compound; space group; method; remark; ratio of bulk modulus to shear modulus; speed of longitudinal sound waves [km s⁻¹]; transverse sound velocity [km s⁻¹]; average acoustic velocity [km s⁻¹]; Debye temperature (ΘD) [K]; κL,min [W/(m K)]
cubic Nb6InSi; Pm-3, no. 200; r²SCAN; metallic, and in good metals electrons carry most of the heat; 2.99; 5.51; 2.65; 2.98; 341; 0.89
cubic Y6Zn23; Fm-3m, no. 225; r²SCAN; metallic, and in good metals electrons carry most of the heat; 1.78; 4.65; 2.64; 2.93; 339; 0.83
monoclinic Fe4CoRh; C2/m, no. 12; r²SCAN; metallic, and in good metals electrons carry most of the heat; 2.13; 6.04; 3.25; 3.63; 469; 1.3
hexagonal ordered Mg0.5Zn4.5Cu; P6/mmm, no. 191; r²SCAN; metallic, and in good metals electrons carry most of the heat; 2.26; 4.47; 2.36; 2.64; 323; 0.87